Simulation summary

With DFT-r2SCAN, we obtain for chlorine substituting for oxygen in amorphous InGaZnO4 (site of an O atom bonded in the pristine cell to Ga at 1.93 Å, Zn at 1.95 Å, Ga at 1.97 Å) (remark: a learned potential made the glass; not checked against measurements; one site in one model) a Fermi level, counted upwards from the conduction band minimum, at which the ion takes two electrons and parts into a neutral O vacancy and a distant ion (charge +1) of 0.89 eV.

Calculations on the O-site F dopant in amorphous InGaZnO (In/Ga/Zn = 3/1/2) (average over sites) with DD-PBE0 (remark: a learned potential made the glass; not checked against measurements; the sites that gave a value needn't be typical; some of the neutral vacancies are shallow in r2SCAN, and may ionise in a larger cell) yield a Fermi level, counted upwards from the conduction band minimum, at which the ion takes two electrons and parts into a neutral O vacancy and a distant ion (charge +1) of 0.26 eV.

Calculations on F on O's site in amorphous Ga-Zn oxide (Ga:Zn = 1:1) (at an O site originally bonded to Ga at 1.83 Å, Ga at 1.88 Å, Zn at 1.99 Å) with DFT-r2SCAN (remark: a learned potential made the glass; not checked against measurements; one site in one model) yield a Fermi level, counted upwards from the conduction band minimum, at which the ion takes two electrons and parts into a neutral O vacancy and a distant ion (charge +1) of 0.42 eV.

Calculations on the O-site F dopant in amorphous InGaZnO (In/Ga/Zn = 1/1/2) (in place of an O atom that had two Ga neighbors at 1.86 and 1.88 Å and one Zn neighbor at 1.99 Å) with DFT-HSE06 (remark: a learned potential made the glass; not checked against measurements; one site in one model) yield a Fermi level, counted upwards from the conduction band minimum, at which the ion takes two electrons and parts into a neutral O vacancy and a distant ion (charge +1) of 0.60 eV.

Calculations on the O-site Cl dopant in amorphous InGaZnO (In/Ga/Zn = 3/2/1) (fourfold-coordinated O site, originally 1.88 Å from Ga, 1.98 Å from Zn, 2.36 and 2.58 Å from two In) with DD-PBE0 (remark: a learned potential made the glass; not checked against measurements; one site in one model) yield a Fermi level, counted upwards from the conduction band minimum, at which the ion takes two electrons and parts into a neutral O vacancy and a distant ion (charge +1) of 0.70 eV.